| Crystal | Space group | System | Functional | Result |
|---|---|---|---|---|
| Sr2ZrTiO6 | Fm-3m, #225 | - | DFT-r2SCAN | density 5.228 g/cm³; mean distance to the nearest neighbour 2.143 Å; lattice constant a 8.049 Å; mean distance from the Ti site to its 6 nearest neighbours 1.953 Å |
| AgCu4NiIn2 | Pm, #6 | - | DFT-r2SCAN | density 9.382 g/cm³; mean distance to the nearest neighbour 2.597 Å; lattice constant a 5.424 Å; lattice constant b 4.390 Å; lattice constant c 5.468 Å; β of the conventional cell 117.9 ° |
| VW4S6Se4 | P3m1, #156 | - | rVV10 | density 7.327 g/cm³; mean distance to the nearest neighbour 2.482 Å; lattice constant a 3.303 Å; lattice constant c 31.05 Å; mean distance from the W site to its 6 nearest neighbours 2.505 Å |
| AlBiSe | Pnma | - | DFT-r2SCAN | density 6.027 g/cm³; mean distance to the nearest neighbour 2.553 Å; lattice constant a 16.42 Å; lattice constant b 4.008 Å; lattice constant c 5.275 Å; mean distance from the Se site to its 3 nearest neighbours 2.478 Å |
| Pb3Sc2Cr2As2O5 | I4/mmm, #139 | - | DFT-PBEsol | density 7.718 g/cm³; mean distance to the nearest neighbour 2.288 Å; lattice constant a 4.058 Å; lattice constant c 27.31 Å; mean distance from the Pb site to its first shell of neighbours 2.812 Å |
| AgCdSbS4 | C2 | C2 order | DFT-r2SCAN | density 4.346 g/cm³; mean distance to the nearest neighbour 2.405 Å; lattice constant a 9.603 Å; lattice constant b 8.661 Å; lattice constant c 13.53 Å; β of the conventional cell 106.7 ° |
| Ni2CoSn | F-43m, #216 | - | DFT-r2SCAN | density 9.460 g/cm³; mean distance to the nearest neighbour 2.562 Å; lattice constant a 5.917 Å; mean distance from the Ni site to its 8 nearest neighbours 2.562 Å |
| Sc2MnZrO6 | R3 | - | DFT-r2SCAN | density 4.587 g/cm³; mean distance to the nearest neighbour 2.064 Å; lattice constant a 5.383 Å; lattice constant c 14.37 Å; mean distance from the Zr site to its 6 nearest neighbours 2.118 Å |